We ran HSE06 on r2SCAN geometries on an In atom (bonded to 6 O at 2.09 to 2.59 Å) in amorphous InGaZnO₄ with a low mass density of 5.53 g cm⁻³ (defect-free quenched configuration #4) (remark: such values missed their lab check, which had only other elements; a learned potential made the glass) and found that its ¹¹⁵In quadrupolar coupling constant C_Q is -199 MHz.